Computed values

SrGeN2O8 (C2/m) by AM05 -> calculated band-gap energy 2.78 eV
tantalum niobium silicide (TaNb$_2$Si$_2$) (P4/mbm, tetragonal) by DFT (PBEsol) -> mean atomic volume 15.5 Å³ per atom
Sc8C2N2Se3S (C2/m) by SevenNet-l3i5 (machine-learned potential) -> mean atomic volume 15.8 Å³ per atom
ScHfAs (P4/nmm) by DFT (PBEsol) -> lowest Γ-point phonon frequency excluding acoustic modes (imaginary reported as negative) 115.3 cm^-1
HNiOF (R3m, rhombohedral), spins up-up-down-down by DFT (r2SCAN) -> largest local magnetic moment (spin contribution) 1.720 Bohr magnetons, energy measured from the state obtained with initially parallel spins -5.777 meV per Ni atom
copper gallium telluride (CuGa$_2$Te$_4$) (Aem2, orthorhombic) by HISS -> calculated band-gap energy 0.00 eV
cobalt indium aluminum selenide (CoInAlSe$_4$) (I$\bar{4}$, tetragonal) by hybrid DFT (HSE06) -> magnetic moment per atom 0.43 μ_B/atom
sodium chromium telluride (NaCrTe$_2$) (P$\bar{3}$m1, trigonal) by DFT (LDA) -> Voigt–Reuss–Hill shear modulus 25.10 GPa, Hill-averaged Young's modulus 63.40 GPa, second-order elastic constant C$_{11}$ 88.11 GPa, second-order elastic constant C$_{12}$ 29.44 GPa, second-order elastic constant C$_{13}$ 27.86 GPa, second-order elastic constant C$_{33}$ 61.29 GPa
In$_2$B$_4$PSb$_5$ (P3m1, trigonal), -1.5% biaxial strain in the (0001) plane by hybrid DFT (HSE06) -> density of states within about 0.4 eV of the Fermi energy 0.245 states/eV per atom
barium copper antimonide (Ba$_3$Cu$_4$Sb$_4$) (C2/m, monoclinic) by DFT (r2SCAN) -> shortest Sb nearest-neighbour distance 2.576 Å, longest Sb–neighbour distance in the first coordination sphere 2.825 Å
chromium titanium niobium nitride (Cr$_2$TiNbN$_4$) (P2/m, monoclinic), spins 120° spiral by DFT (LDA) -> density of states within about 0.4 eV of the Fermi energy 0.569 states/eV per atom, largest local magnetic moment (spin contribution) 1.778 Bohr magnetons, magnetic energy difference ΔE vs. the FM-start calculation 19.47 meV per Cr atom
cadmium nitride (Cd$_3$N$_2$) (C2/m, monoclinic) by DFT (r2SCAN) -> calculated band-gap energy 0.00 eV
Pt$_2$Cu$_3$Al$_2$ intermetallic (R3m, rhombohedral) by EAM (force field) (remark: doubtful: it relaxed to a cell whose proportions differ from the given one's by over 8%) -> second-order elastic constant C$_{44}$ 33.70 GPa, Poisson's ratio (Voigt–Reuss–Hill average) 0.362, aggregate compressional wave velocity V$_P$ 4.100 km s⁻¹, speed of sound (shear waves, polycrystal) 1.907 km s⁻¹, elastic-constant Debye temperature T$_D$ 267.0 K
C$_8$H$_7$BrO$_2$Ru (P$\bar{1}$, triclinic), at 6 GPa by PET-MAD-S 1.6+D3(BJ) (machine-learned potential) -> lowest Γ-point phonon frequency excluding acoustic modes (imaginary reported as negative) 63.62 cm^-1
FeCo$_4$Cu$_3$ intermetallic (Pmmm, orthorhombic) by r2SCAN-L -> magnetic moment per atom 1.19 μ_B/atom
hafnium zirconium cobalt antimonide (Hf$_3$Zr$_3$CoSb$_2$) (P$\bar{6}$2m, hexagonal) by DFT (r2SCAN) -> bulk modulus B 127 GPa